{"compound": "IrRe3", "space_group": "Pm-3m", "method": "MS2", "average volume per atom [Å^3/atom]": 14.3}
{"compound": "NaScTi2O6", "space_group": "R3", "method": "SG4", "remark": "doubtful", "mh* (harmonic average over directions) [m_e]": 2.542}